Relaxed structures from a DFT study of these cases:
- tricarbonyl(trimethylenemethane)ruthenium adsorbed on a full inhibitor layer of (dimethylamino)trimethylsilane (bound by SiMe3(NMe2) → SiC3H9* + C2H6N*; 1.1 per nm²) on Ru(0001), with a quarter layer of O in hcp hollows (2×2)
- the reaction Ru(tmm)(CO)3 → Ru(tmm)(CO)2* + CO* (Ru(tmm)(CO)3 = tricarbonyl(trimethylenemethane)ruthenium) at a full inhibitor layer of (dimethylamino)trimethylsilane (bound by SiMe3(NMe2) → SiC3H9* + C2H6N*; 1.1 per nm²) on Ru(0001), with a quarter layer of O in hcp hollows (2×2)
- the reaction Ru(tmm)(CO)3 → C7H5O3Ru* + H* (by C-H scission, on the surface's metal atoms; Ru(tmm)(CO)3 = tricarbonyl(trimethylenemethane)ruthenium) at a full inhibitor layer of (dimethylamino)trimethylsilane (bound by SiMe3(NMe2) → SiC3H9* + C2H6N*; 1.1 per nm²) on Ru(0001), with a quarter layer of O in hcp hollows (2×2)
- tricarbonyl(trimethylenemethane)ruthenium adsorbed on a full inhibitor layer of (dimethylamino)trimethylsilane (bound by SiMe3(NMe2) → SiC3H9* + C2H6N*; 1.1 per nm²), less one molecule per cell, on Ru(0001), with a quarter layer of O in hcp hollows (2×2)
- the reaction Ru(tmm)(CO)3 → Ru(tmm)(CO)2* + CO* (Ru(tmm)(CO)3 = tricarbonyl(trimethylenemethane)ruthenium) at a full inhibitor layer of (dimethylamino)trimethylsilane (bound by SiMe3(NMe2) → SiC3H9* + C2H6N*; 1.1 per nm²), less one molecule per cell, on Ru(0001), with a quarter layer of O in hcp hollows (2×2)

They can include metastable forms and reference structures, such as a clean host or a free molecule. Learned potentials proposed many of the starting structures, and made any amorphous part.

A slab (C17H36N2O10Ru113Si2), relaxed in r2SCAN+rVV10 with the first 56 atoms held:
180
Lattice="14.2712 0 0 -7.1356 12.3592 0 0 0 27.5" pbc="T T F"
Ru 4.077 0.589 6
Ru 11.213 0.589 6
Ru -0.51 1.471 6
Ru 6.626 1.471 6
Ru 2.039 2.354 6
Ru 9.174 2.354 6
Ru 4.587 3.237 6
Ru 11.723 3.237 6
Ru 0 4.12 6
Ru 7.136 4.12 6
Ru 2.548 5.003 6
Ru 9.684 5.003 6
Ru -2.039 5.885 6
Ru 5.097 5.885 6
Ru 0.51 6.768 6
Ru 7.645 6.768 6
Ru -4.078 7.651 6
Ru 3.058 7.651 6
Ru -1.529 8.534 6
Ru 5.607 8.534 6
Ru 1.019 9.417 6
Ru 8.155 9.417 6
Ru -3.568 10.299 6
Ru 3.568 10.299 6
Ru -1.019 11.182 6
Ru 6.116 11.182 6
Ru -5.606 12.065 6
Ru 1.529 12.065 6
Ru 5.606 0.294 8.126
Ru 12.742 0.294 8.126
Ru 1.019 1.177 8.126
Ru 8.155 1.177 8.126
Ru 3.568 2.06 8.126
Ru 10.703 2.06 8.126
Ru -1.019 2.943 8.126
Ru 6.116 2.943 8.126
Ru 1.529 3.826 8.126
Ru 8.665 3.826 8.126
Ru 4.078 4.708 8.126
Ru 11.213 4.708 8.126
Ru -0.51 5.591 8.126
Ru 6.626 5.591 8.126
Ru 2.039 6.474 8.126
Ru 9.174 6.474 8.126
Ru -2.549 7.357 8.126
Ru 4.587 7.357 8.126
Ru 0 8.239 8.126
Ru 7.136 8.239 8.126
Ru -4.587 9.122 8.126
Ru 2.548 9.122 8.126
Ru -2.039 10.005 8.126
Ru 5.097 10.005 8.126
Ru 0.51 10.888 8.126
Ru 7.645 10.888 8.126
Ru -4.077 11.771 8.126
Ru 3.058 11.771 8.126
Ru 4.076 0.598 10.21
Ru 9.184 2.358 10.243
Ru 2.564 4.977 10.233
Ru 5.09 5.902 10.24
Ru -4.082 7.641 10.219
Ru 1.01 9.419 10.201
Ru 8.181 9.425 10.235
Ru 3.576 10.267 10.247
Ru 11.21 0.588 10.257
Ru 6.636 1.434 10.256
Ru -0.527 1.491 10.263
Ru 2.051 2.352 10.25
Ru 4.561 3.238 10.254
Ru 11.734 3.217 10.279
Ru -0.002 4.105 10.253
Ru 7.17 4.157 10.262
Ru 9.668 4.987 10.273
Ru -2.017 5.893 10.271
Ru 7.632 6.747 10.254
Ru 0.483 6.767 10.251
Ru 3.08 7.679 10.281
Ru -1.532 8.496 10.263
Ru 5.573 8.533 10.255
Ru -3.605 10.307 10.268
Ru -1.01 11.209 10.26
Ru 6.113 11.196 10.269
Ru 1.539 12.048 10.273
Ru -5.588 12.063 10.26
Ru 6.107 2.931 12.247
Ru 5.697 0.286 12.35
Ru 12.736 0.295 12.297
Ru 8.095 1.095 12.316
Ru 0.995 1.158 12.286
Ru 3.545 2.127 12.344
Ru 1.617 3.805 12.294
Ru 4.018 4.627 12.328
Ru 11.231 4.725 12.303
Ru -0.51 5.628 12.342
Ru 2.008 6.442 12.258
Ru 9.171 6.467 12.298
Ru -0.087 8.17 12.339
Ru 7.185 8.257 12.275
Ru -2.019 10.002 12.251
Ru 7.655 10.913 12.268
Ru 0.456 10.974 12.332
Ru 10.809 2.042 12.372
Ru -1.046 2.913 12.425
Ru 8.627 3.927 12.43
Ru 6.706 5.546 12.432
Ru -2.444 7.327 12.357
Ru 2.548 9.121 12.428
Ru -4.586 9.222 12.425
Ru 5.122 10.019 12.368
Ru -4.11 11.719 12.432
Ru 3.09 11.724 12.373
Ru 4.567 7.402 12.534
O 4.131 0.667 13.541
O 9.147 2.292 13.451
O -4.019 7.61 13.532
O 0.846 9.44 13.514
O 5.068 5.744 13.563
O 0.301 4.135 13.874
C 5.899 8.71 13.929
C 2.877 7.667 13.961
N 7.568 4.648 14.127
N -4.323 10.464 14.098
O 11.971 2.026 14.174
H 6.449 2.775 14.195
H -2.21 10.022 14.294
H 10.604 4.666 14.386
O 2.078 6.802 14.369
O 7.017 8.396 14.387
H 7.902 10.931 14.488
C 2.713 11.853 14.508
H 10.261 0.482 14.681
H 1.642 1.462 14.713
H 8.764 6.293 14.745
Ru 4.112 9.011 14.726
H 1.63 11.896 14.654
C 6.692 3.69 14.798
H -1.92 4.922 14.768
C -3.126 10.218 14.896
H 3.488 3.286 14.972
C -5.432 10.693 15.022
H 5.762 4.167 15.118
H -0.085 1.467 15.162
C 11.398 4.564 15.165
C 8.09 5.545 15.162
Si 1.054 3.728 15.337
H 3.227 5.011 15.316
H 5.33 11.613 15.269
C 0.898 1.858 15.426
C 2.892 4.001 15.544
H -3.259 9.33 15.522
C 3.298 10.917 15.488
H -2.892 11.093 15.513
H 8.972 2.234 15.615
Si 11.462 2.739 15.599
H 7.258 6.069 15.646
H -5.623 9.8 15.625
H 7.197 3.259 15.669
H -5.208 11.546 15.671
H 1.519 9.716 15.76
C 4.683 10.924 15.804
H 8.628 4.961 15.917
H 11.09 5.254 15.955
C 2.541 9.868 16.085
C 4.626 7.961 16.19
C 9.798 2.244 16.317
H 1.178 1.462 16.407
H 0.631 5.843 16.409
H 3.09 3.817 16.609
C 0.295 4.827 16.641
H -0.79 4.83 16.693
H 9.856 1.265 16.798
H 5.014 10.622 16.79
O 4.956 7.232 17.015
C 12.52 2.267 17.072
H -0.718 2.584 17.111
H 9.588 2.975 17.107
H 2.775 9.555 17.095
H 12.493 1.176 17.161
H 0.685 4.57 17.629
H 12.014 2.668 17.956

A slab (C17H36N2O10Ru113Si2), relaxed in r2SCAN+rVV10 with the first 56 atoms held:
180
Lattice="14.2712 0 0 -7.1356 12.3592 0 0 0 27.5" pbc="T T F"
Ru 4.077 0.589 6
Ru 11.213 0.589 6
Ru -0.51 1.471 6
Ru 6.626 1.471 6
Ru 2.039 2.354 6
Ru 9.174 2.354 6
Ru 4.587 3.237 6
Ru 11.723 3.237 6
Ru 0 4.12 6
Ru 7.136 4.12 6
Ru 2.548 5.003 6
Ru 9.684 5.003 6
Ru -2.039 5.885 6
Ru 5.097 5.885 6
Ru 0.51 6.768 6
Ru 7.645 6.768 6
Ru -4.078 7.651 6
Ru 3.058 7.651 6
Ru -1.529 8.534 6
Ru 5.607 8.534 6
Ru 1.019 9.417 6
Ru 8.155 9.417 6
Ru -3.568 10.299 6
Ru 3.568 10.299 6
Ru -1.019 11.182 6
Ru 6.116 11.182 6
Ru -5.606 12.065 6
Ru 1.529 12.065 6
Ru 5.606 0.294 8.126
Ru 12.742 0.294 8.126
Ru 1.019 1.177 8.126
Ru 8.155 1.177 8.126
Ru 3.568 2.06 8.126
Ru 10.703 2.06 8.126
Ru -1.019 2.943 8.126
Ru 6.116 2.943 8.126
Ru 1.529 3.826 8.126
Ru 8.665 3.826 8.126
Ru 4.078 4.708 8.126
Ru 11.213 4.708 8.126
Ru -0.51 5.591 8.126
Ru 6.626 5.591 8.126
Ru 2.039 6.474 8.126
Ru 9.174 6.474 8.126
Ru -2.549 7.357 8.126
Ru 4.587 7.357 8.126
Ru 0 8.239 8.126
Ru 7.136 8.239 8.126
Ru -4.587 9.122 8.126
Ru 2.548 9.122 8.126
Ru -2.039 10.005 8.126
Ru 5.097 10.005 8.126
Ru 0.51 10.888 8.126
Ru 7.645 10.888 8.126
Ru -4.077 11.771 8.126
Ru 3.058 11.771 8.126
Ru 4.076 0.598 10.21
Ru 2.051 2.353 10.25
Ru 9.184 2.358 10.244
Ru 2.564 4.977 10.234
Ru 5.09 5.901 10.238
Ru -4.083 7.641 10.218
Ru 1.01 9.419 10.201
Ru 8.181 9.425 10.236
Ru 3.576 10.267 10.248
Ru 11.211 0.589 10.256
Ru 6.636 1.434 10.257
Ru -0.527 1.491 10.262
Ru 4.561 3.238 10.255
Ru 11.735 3.215 10.279
Ru -0.001 4.105 10.253
Ru 7.169 4.157 10.262
Ru 9.668 4.988 10.271
Ru -2.016 5.893 10.27
Ru 7.632 6.746 10.254
Ru 0.483 6.767 10.251
Ru 3.08 7.679 10.28
Ru -1.531 8.497 10.263
Ru 5.572 8.533 10.254
Ru -3.606 10.307 10.269
Ru -1.009 11.209 10.261
Ru 6.113 11.196 10.268
Ru 1.539 12.049 10.273
Ru -5.588 12.062 10.259
Ru 6.106 2.932 12.246
Ru 5.696 0.287 12.35
Ru 12.739 0.294 12.296
Ru 8.095 1.095 12.316
Ru 0.995 1.157 12.285
Ru 3.545 2.126 12.344
Ru 1.619 3.802 12.294
Ru 4.019 4.629 12.328
Ru 11.23 4.724 12.3
Ru -0.512 5.631 12.344
Ru 2.009 6.442 12.258
Ru 9.172 6.467 12.297
Ru -0.086 8.169 12.34
Ru 7.185 8.256 12.275
Ru -2.018 10.003 12.252
Ru 7.655 10.914 12.267
Ru 0.457 10.975 12.333
Ru 10.811 2.043 12.374
Ru -1.048 2.909 12.433
Ru 8.627 3.928 12.429
Ru 6.704 5.545 12.432
Ru -2.446 7.326 12.355
Ru 2.548 9.122 12.427
Ru -4.587 9.222 12.424
Ru 5.119 10.018 12.366
Ru -4.109 11.719 12.433
Ru 3.091 11.724 12.372
Ru 4.568 7.402 12.534
O 4.13 0.668 13.542
O 9.145 2.293 13.451
O -4.019 7.61 13.53
O 0.846 9.44 13.514
O 5.068 5.745 13.565
O 0.295 4.133 13.868
C 5.9 8.705 13.927
C 2.878 7.668 13.961
N 7.568 4.649 14.126
N -4.319 10.461 14.098
O 11.968 2.04 14.177
H 6.44 2.779 14.198
H -2.236 9.89 14.285
H 10.598 4.681 14.399
O 2.079 6.8 14.367
O 7.019 8.396 14.385
H 7.914 10.947 14.501
C 2.718 11.852 14.509
H 10.263 0.482 14.682
H 1.633 1.458 14.731
H 8.763 6.295 14.743
Ru 4.114 9.011 14.724
H 1.635 11.891 14.655
C 6.694 3.691 14.801
H -1.928 4.935 14.779
C -3.114 10.219 14.887
H 3.483 3.274 14.978
C -5.421 10.697 15.029
H 5.767 4.17 15.129
H -0.096 1.475 15.17
C 11.392 4.574 15.177
C 8.087 5.549 15.161
Si 1.05 3.732 15.334
H 3.229 5.005 15.297
H 5.336 11.614 15.262
C 0.887 1.864 15.437
H -2.812 11.129 15.416
C 2.889 4 15.538
C 3.306 10.918 15.489
H 8.971 2.22 15.614
Si 11.457 2.749 15.604
H 7.254 6.075 15.639
H -3.281 9.4 15.595
H -5.614 9.804 15.63
H 7.205 3.256 15.667
H -5.185 11.546 15.68
H 1.526 9.72 15.768
C 4.691 10.925 15.8
H 8.622 4.967 15.92
H 11.085 5.26 15.972
C 2.55 9.868 16.087
C 4.627 7.964 16.189
C 9.794 2.243 16.318
H 1.159 1.475 16.423
H 0.637 5.855 16.393
H 3.084 3.831 16.606
C 0.296 4.842 16.631
H -0.788 4.85 16.685
H 9.862 1.267 16.804
H 5.027 10.621 16.784
O 4.956 7.233 17.013
C 12.516 2.277 17.077
H -0.73 2.618 17.127
H 9.574 2.975 17.104
H 2.786 9.557 17.097
H 12.514 1.185 17.151
H 0.687 4.589 17.62
H 11.995 2.654 17.962

A slab (C17H36N2O10Ru113Si2), relaxed in r2SCAN+rVV10 with the first 56 atoms held:
180
Lattice="14.2712 0 0 -7.1356 12.3592 0 0 0 27.5" pbc="T T F"
Ru 4.077 0.589 6
Ru 11.213 0.589 6
Ru -0.51 1.471 6
Ru 6.626 1.471 6
Ru 2.039 2.354 6
Ru 9.174 2.354 6
Ru 4.587 3.237 6
Ru 11.723 3.237 6
Ru 0 4.12 6
Ru 7.136 4.12 6
Ru 2.548 5.003 6
Ru 9.684 5.003 6
Ru -2.039 5.885 6
Ru 5.097 5.885 6
Ru 0.51 6.768 6
Ru 7.645 6.768 6
Ru -4.078 7.651 6
Ru 3.058 7.651 6
Ru -1.529 8.534 6
Ru 5.607 8.534 6
Ru 1.019 9.417 6
Ru 8.155 9.417 6
Ru -3.568 10.299 6
Ru 3.568 10.299 6
Ru -1.019 11.182 6
Ru 6.116 11.182 6
Ru -5.606 12.065 6
Ru 1.529 12.065 6
Ru 5.606 0.294 8.126
Ru 12.742 0.294 8.126
Ru 1.019 1.177 8.126
Ru 8.155 1.177 8.126
Ru 3.568 2.06 8.126
Ru 10.703 2.06 8.126
Ru -1.019 2.943 8.126
Ru 6.116 2.943 8.126
Ru 1.529 3.826 8.126
Ru 8.665 3.826 8.126
Ru 4.078 4.708 8.126
Ru 11.213 4.708 8.126
Ru -0.51 5.591 8.126
Ru 6.626 5.591 8.126
Ru 2.039 6.474 8.126
Ru 9.174 6.474 8.126
Ru -2.549 7.357 8.126
Ru 4.587 7.357 8.126
Ru 0 8.239 8.126
Ru 7.136 8.239 8.126
Ru -4.587 9.122 8.126
Ru 2.548 9.122 8.126
Ru -2.039 10.005 8.126
Ru 5.097 10.005 8.126
Ru 0.51 10.888 8.126
Ru 7.645 10.888 8.126
Ru -4.077 11.771 8.126
Ru 3.058 11.771 8.126
Ru 4.079 0.596 10.208
Ru 11.213 0.599 10.248
Ru 2.052 2.35 10.249
Ru 9.186 2.356 10.241
Ru 4.563 3.233 10.248
Ru 2.559 4.976 10.237
Ru 5.108 5.891 10.22
Ru -4.09 7.648 10.233
Ru 5.587 8.532 10.226
Ru 1.016 9.415 10.202
Ru 3.576 10.278 10.232
Ru 6.134 11.193 10.249
Ru 6.641 1.433 10.257
Ru -0.521 1.497 10.258
Ru 11.734 3.22 10.282
Ru 0 4.108 10.253
Ru 7.17 4.165 10.266
Ru 9.668 4.995 10.283
Ru -2.014 5.894 10.273
Ru 0.483 6.771 10.257
Ru 7.622 6.769 10.276
Ru 3.07 7.672 10.271
Ru -1.525 8.497 10.265
Ru 8.169 9.413 10.256
Ru -3.611 10.301 10.277
Ru -1.007 11.206 10.263
Ru -5.586 12.057 10.268
Ru 1.537 12.051 10.266
Ru 6.108 2.929 12.241
Ru 5.71 0.282 12.349
Ru 12.749 0.291 12.283
Ru 8.104 1.087 12.321
Ru 0.997 1.152 12.285
Ru 3.547 2.119 12.339
Ru 1.623 3.802 12.295
Ru 4.011 4.616 12.318
Ru 11.228 4.73 12.307
Ru 2.017 6.453 12.264
Ru 9.165 6.48 12.313
Ru -2.016 9.999 12.255
Ru 5.094 10.019 12.265
Ru 7.643 10.912 12.288
Ru 0.476 10.962 12.336
Ru 3.109 11.722 12.347
Ru 10.813 2.04 12.375
Ru -1.049 2.908 12.424
Ru 8.624 3.913 12.426
Ru -0.503 5.636 12.352
Ru -2.428 7.322 12.357
Ru 4.579 7.366 12.403
Ru -0.065 8.174 12.351
Ru 2.602 9.115 12.414
Ru -4.09 11.721 12.426
Ru 6.712 5.552 12.451
Ru 7.095 8.309 12.539
Ru -4.587 9.226 12.465
O 4.144 0.669 13.541
O 9.153 2.281 13.459
O 5.046 5.752 13.527
O -3.981 7.596 13.537
O 0.912 9.43 13.52
O 0.299 4.179 13.858
C 3.088 7.736 13.941
N 7.562 4.588 14.124
N -4.217 10.507 14.117
O 11.998 2.005 14.166
H 6.364 2.744 14.167
H -2.182 9.725 14.222
C 7.53 8.367 14.334
H 10.601 4.61 14.362
O 2.272 6.908 14.387
C 2.957 11.715 14.514
Ru 4.528 8.927 14.557
H 10.412 0.376 14.697
H 1.627 1.564 14.723
H -1.921 4.871 14.744
H -6.172 11.134 14.662
H 1.888 11.627 14.721
C 6.666 3.638 14.781
H 8.873 6.114 14.794
C -2.974 10.23 14.831
H 3.47 3.355 14.973
H 5.761 4.138 15.136
C 11.394 4.525 15.145
C -5.18 10.991 15.11
H 5.66 11.652 15.082
H -0.095 1.55 15.172
C 8.181 5.374 15.192
H -2.546 11.146 15.249
Si 1.043 3.81 15.338
H 3.227 5.079 15.339
C 0.883 1.946 15.443
O 7.908 8.363 15.434
C 3.706 10.808 15.409
H -4.839 11.957 15.491
H 9.008 2.061 15.605
Si 11.475 2.705 15.595
H 7.176 3.157 15.624
C 2.88 4.07 15.552
H -3.16 9.499 15.628
C 5.095 10.899 15.622
H 7.41 5.889 15.771
H 2.037 9.472 15.752
H 8.729 4.705 15.863
H 11.086 5.231 15.919
C 5.117 7.797 15.911
H -5.273 10.286 15.938
C 3.075 9.662 15.999
C 9.829 2.14 16.307
H 0.586 5.955 16.334
H 1.165 1.548 16.421
H 5.533 10.533 16.542
H 3.072 3.869 16.615
C 0.272 4.942 16.606
H -0.812 4.926 16.669
O 5.404 7.029 16.722
H 9.949 1.178 16.811
H 3.376 9.357 16.996
C 12.542 2.29 17.079
H -0.729 2.695 17.142
H 9.57 2.871 17.083
H 12.606 1.2 17.157
H 0.678 4.729 17.598
H 11.985 2.636 17.955

A slab (C17H36N2O10Ru113Si2), relaxed in r2SCAN+rVV10 with the first 56 atoms held:
180
Lattice="14.2712 0 0 -7.1356 12.3592 0 0 0 27.5" pbc="T T F"
Ru 4.077 0.589 6
Ru 11.213 0.589 6
Ru -0.51 1.471 6
Ru 6.626 1.471 6
Ru 2.039 2.354 6
Ru 9.174 2.354 6
Ru 4.587 3.237 6
Ru 11.723 3.237 6
Ru 0 4.12 6
Ru 7.136 4.12 6
Ru 2.548 5.003 6
Ru 9.684 5.003 6
Ru -2.039 5.885 6
Ru 5.097 5.885 6
Ru 0.51 6.768 6
Ru 7.645 6.768 6
Ru -4.078 7.651 6
Ru 3.058 7.651 6
Ru -1.529 8.534 6
Ru 5.607 8.534 6
Ru 1.019 9.417 6
Ru 8.155 9.417 6
Ru -3.568 10.299 6
Ru 3.568 10.299 6
Ru -1.019 11.182 6
Ru 6.116 11.182 6
Ru -5.606 12.065 6
Ru 1.529 12.065 6
Ru 5.606 0.294 8.126
Ru 12.742 0.294 8.126
Ru 1.019 1.177 8.126
Ru 8.155 1.177 8.126
Ru 3.568 2.06 8.126
Ru 10.703 2.06 8.126
Ru -1.019 2.943 8.126
Ru 6.116 2.943 8.126
Ru 1.529 3.826 8.126
Ru 8.665 3.826 8.126
Ru 4.078 4.708 8.126
Ru 11.213 4.708 8.126
Ru -0.51 5.591 8.126
Ru 6.626 5.591 8.126
Ru 2.039 6.474 8.126
Ru 9.174 6.474 8.126
Ru -2.549 7.357 8.126
Ru 4.587 7.357 8.126
Ru 0 8.239 8.126
Ru 7.136 8.239 8.126
Ru -4.587 9.122 8.126
Ru 2.548 9.122 8.126
Ru -2.039 10.005 8.126
Ru 5.097 10.005 8.126
Ru 0.51 10.888 8.126
Ru 7.645 10.888 8.126
Ru -4.077 11.771 8.126
Ru 3.058 11.771 8.126
Ru 4.078 0.601 10.208
Ru 11.21 0.597 10.246
Ru -0.511 1.484 10.243
Ru 2.054 2.347 10.246
Ru 9.181 2.356 10.236
Ru 2.559 4.976 10.239
Ru 5.11 5.892 10.224
Ru -4.085 7.65 10.233
Ru 5.589 8.533 10.227
Ru 1.014 9.418 10.201
Ru 3.576 10.279 10.234
Ru 6.641 1.434 10.26
Ru 4.557 3.233 10.257
Ru 11.72 3.23 10.262
Ru 0.003 4.111 10.255
Ru 7.173 4.167 10.27
Ru 9.672 4.993 10.284
Ru -2.013 5.898 10.275
Ru 0.486 6.77 10.258
Ru 7.624 6.771 10.276
Ru 3.07 7.672 10.275
Ru -1.526 8.497 10.27
Ru 8.169 9.415 10.257
Ru -3.609 10.299 10.279
Ru -1.006 11.207 10.266
Ru 6.132 11.192 10.252
Ru -5.588 12.063 10.269
Ru 1.536 12.055 10.268
Ru 6.114 2.93 12.245
Ru 12.739 0.309 12.288
Ru 8.103 1.092 12.329
Ru 0.992 1.172 12.28
Ru 3.541 2.132 12.344
Ru -1.061 2.904 12.3
Ru 1.57 3.834 12.315
Ru 4.017 4.621 12.326
Ru 11.244 4.723 12.303
Ru 2.023 6.458 12.258
Ru 9.174 6.478 12.315
Ru -0.063 8.183 12.349
Ru -2.017 10.002 12.26
Ru 5.101 10.02 12.265
Ru 7.645 10.918 12.289
Ru 0.475 10.964 12.339
Ru 3.106 11.724 12.346
Ru 5.705 0.288 12.351
Ru 10.795 2.044 12.36
Ru 8.631 3.907 12.433
Ru -0.473 5.583 12.356
Ru -2.417 7.327 12.358
Ru 4.585 7.375 12.406
Ru 2.607 9.12 12.414
Ru -4.093 11.727 12.422
Ru 6.725 5.56 12.452
Ru 7.1 8.309 12.531
Ru -4.585 9.23 12.463
O 4.139 0.672 13.539
O 9.152 2.283 13.48
O 5.058 5.761 13.523
O -3.975 7.597 13.533
O 0.92 9.435 13.522
O 0.671 4.505 14.043
C 3.104 7.754 13.954
O 12.101 1.951 14.09
N 7.583 4.599 14.124
N -4.25 10.52 14.114
H 5.905 3.173 14.164
C 7.569 8.331 14.32
H -2.206 9.784 14.254
H 10.802 4.606 14.398
O 2.277 6.935 14.382
C 2.954 11.716 14.51
Ru 4.542 8.947 14.559
H -6.239 11.089 14.614
H 10.395 0.382 14.687
H 1.887 11.617 14.72
C 6.708 3.641 14.795
H -1.717 4.827 14.797
H 9.004 6.031 14.786
H 2.16 1.835 14.905
C -3.021 10.256 14.857
H 3.783 3.85 15.009
H 0.391 1.751 15.052
C -5.245 11 15.078
H 5.659 11.679 15.074
H 7.282 2.831 15.25
C 11.594 4.467 15.174
C 8.289 5.316 15.189
H -2.621 11.175 15.296
O 7.964 8.308 15.413
C 3.713 10.821 15.409
H -4.952 11.992 15.433
C 1.3 2.166 15.501
Si 1.359 4.05 15.485
Si 11.66 2.633 15.559
H 6.112 4.156 15.558
H -3.213 9.511 15.638
C 5.102 10.923 15.618
H 9.174 2.08 15.658
C 3.178 4.368 15.758
H 8.828 4.595 15.812
H 3.468 5.415 15.775
H 7.57 5.851 15.816
H 2.054 9.476 15.767
C 5.179 7.843 15.913
H -5.328 10.316 15.925
H 11.285 5.126 15.99
C 3.093 9.673 16.008
C 10.029 2.102 16.324
H 1.414 1.731 16.498
H 5.545 10.565 16.54
H 3.423 3.923 16.731
H 0.744 6.044 16.707
O 5.509 7.103 16.734
H 10.128 1.122 16.797
H -0.61 4.917 16.82
C 0.475 4.991 16.835
H 12.977 1.086 16.939
C 12.803 2.165 16.962
H -0.511 2.664 17.017
H 3.403 9.369 17.002
H 9.834 2.822 17.128
H 0.825 4.678 17.823
H 12.259 2.381 17.887

A slab (C17H36N2O10Ru113Si2), relaxed in r2SCAN+rVV10 with the first 56 atoms held:
180
Lattice="14.2712 0 0 -7.1356 12.3592 0 0 0 27.5" pbc="T T F"
Ru 4.077 0.589 6
Ru 11.213 0.589 6
Ru -0.51 1.471 6
Ru 6.626 1.471 6
Ru 2.039 2.354 6
Ru 9.174 2.354 6
Ru 4.587 3.237 6
Ru 11.723 3.237 6
Ru 0 4.12 6
Ru 7.136 4.12 6
Ru 2.548 5.003 6
Ru 9.684 5.003 6
Ru -2.039 5.885 6
Ru 5.097 5.885 6
Ru 0.51 6.768 6
Ru 7.645 6.768 6
Ru -4.078 7.651 6
Ru 3.058 7.651 6
Ru -1.529 8.534 6
Ru 5.607 8.534 6
Ru 1.019 9.417 6
Ru 8.155 9.417 6
Ru -3.568 10.299 6
Ru 3.568 10.299 6
Ru -1.019 11.182 6
Ru 6.116 11.182 6
Ru -5.606 12.065 6
Ru 1.529 12.065 6
Ru 5.606 0.294 8.126
Ru 12.742 0.294 8.126
Ru 1.019 1.177 8.126
Ru 8.155 1.177 8.126
Ru 3.568 2.06 8.126
Ru 10.703 2.06 8.126
Ru -1.019 2.943 8.126
Ru 6.116 2.943 8.126
Ru 1.529 3.826 8.126
Ru 8.665 3.826 8.126
Ru 4.078 4.708 8.126
Ru 11.213 4.708 8.126
Ru -0.51 5.591 8.126
Ru 6.626 5.591 8.126
Ru 2.039 6.474 8.126
Ru 9.174 6.474 8.126
Ru -2.549 7.357 8.126
Ru 4.587 7.357 8.126
Ru 0 8.239 8.126
Ru 7.136 8.239 8.126
Ru -4.587 9.122 8.126
Ru 2.548 9.122 8.126
Ru -2.039 10.005 8.126
Ru 5.097 10.005 8.126
Ru 0.51 10.888 8.126
Ru 7.645 10.888 8.126
Ru -4.077 11.771 8.126
Ru 3.058 11.771 8.126
Ru 4.062 0.599 10.215
Ru 9.194 2.354 10.22
Ru 11.713 3.213 10.249
Ru 2.565 4.994 10.242
Ru -2.025 5.9 10.228
Ru 5.099 5.87 10.214
Ru 0.5 6.787 10.231
Ru -4.085 7.648 10.217
Ru -1.521 8.5 10.247
Ru 0.999 9.41 10.206
Ru -1.003 11.219 10.25
Ru 11.224 0.602 10.26
Ru 6.637 1.448 10.258
Ru -0.524 1.478 10.252
Ru 2.05 2.361 10.276
Ru 4.55 3.249 10.269
Ru 0.009 4.121 10.255
Ru 7.176 4.145 10.261
Ru 9.676 4.981 10.276
Ru 7.641 6.756 10.262
Ru 3.077 7.669 10.265
Ru 5.579 8.542 10.271
Ru 8.178 9.425 10.275
Ru -3.614 10.313 10.259
Ru 3.573 10.266 10.259
Ru 6.084 11.159 10.278
Ru -5.587 12.069 10.255
Ru 1.518 12.066 10.265
Ru -2.014 10.01 12.229
Ru 5.701 0.303 12.344
Ru 12.773 0.328 12.311
Ru 8.102 1.104 12.343
Ru 0.954 1.174 12.309
Ru 10.761 2.036 12.346
Ru -1.05 2.969 12.301
Ru 6.097 2.951 12.25
Ru 1.543 3.794 12.3
Ru 11.295 4.705 12.287
Ru -0.555 5.617 12.308
Ru 2.019 6.431 12.299
Ru 9.185 6.457 12.302
Ru -2.473 7.356 12.321
Ru -0.064 8.169 12.325
Ru 7.167 8.257 12.308
Ru 7.627 10.935 12.29
Ru 0.448 10.989 12.329
Ru 3.076 11.794 12.292
Ru 3.526 2.086 12.387
Ru 6.768 5.535 12.399
Ru 4.59 7.369 12.381
Ru 2.524 9.084 12.433
Ru -4.563 9.205 12.42
Ru 8.679 3.89 12.46
Ru 5.085 9.97 12.54
Ru -4.101 11.726 12.461
Ru 3.982 4.712 12.554
O 9.202 2.251 13.539
O 5.236 5.883 13.542
O -4.036 7.608 13.534
O 0.832 9.463 13.507
O 4.163 0.615 13.569
H 3.976 3.338 13.621
O 14.228 0.063 13.905
C 3.414 10.363 13.933
O -1.575 4.646 13.963
C 2.638 5.567 14.039
C 5.763 8.535 14.044
N 7.609 4.616 14.116
H -1.935 9.967 14.149
N -4.121 10.371 14.089
H 6.482 2.74 14.171
O 6.898 8.255 14.445
O 3.038 11.452 14.405
H 2.043 4.753 14.5
Ru 3.894 8.556 14.714
H 8.149 10.463 14.734
C 6.788 3.619 14.797
H 8.872 6.198 14.759
C -2.832 10.24 14.768
H 1.13 7.633 14.923
H 12.559 2.382 15.034
C 2.983 6.528 15.144
C -5.131 10.285 15.136
H 5.887 4.063 15.228
C 8.119 5.516 15.153
H -1.106 7.533 15.207
H 1.524 2.259 15.348
H -2.569 11.185 15.253
H -2.841 7.28 15.438
Si -0.184 0.475 15.527
H 11.682 0.909 15.457
C 2.025 7.518 15.517
H -2.87 9.43 15.501
H 7.378 3.131 15.584
Si -1.664 5.114 15.571
H 7.298 6.117 15.558
H -5.125 9.278 15.57
C 12.564 1.514 15.695
H 10.514 3.751 15.66
H 5.044 6.039 15.659
H 2.273 0.738 15.756
C -1.851 6.957 15.762
C 4.182 6.635 15.908
H -4.913 11.009 15.926
C 1.401 1.363 15.962
H 8.56 4.927 15.959
H 6.262 10.503 16.036
H 0.736 5.254 16.164
H 0.169 3.582 16.287
C 11.105 4.333 16.372
C 3.888 9.386 16.411
C -0.104 4.621 16.456
H 1.939 7.791 16.563
C 6.656 11.341 16.615
H 12.461 1.86 16.726
H 10.472 5.119 16.786
H -1.742 7.195 16.826
H 1.433 1.658 17.014
H 4.08 6.91 16.952
H 7.54 10.992 17.147
H 11.381 3.669 17.191
H 5.899 11.597 17.359
H -0.253 4.756 17.533
O 3.826 9.866 17.452
